Computed values

Hf2Co2Ir2GaAl in P-4m2, 193Ir Mössbauer spectrum by r2SCAN meta-GGA -> Ir isomer shift δ (vs. Ir metal) 0.99 mm/s
Ir$_{2}$O$_{2}$F$_{3}$ in C2/c, No. 15, 193Ir Mössbauer resonance by r2SCAN meta-GGA -> Ir isomer shift δ (vs. Ir metal) -2.01 mm/s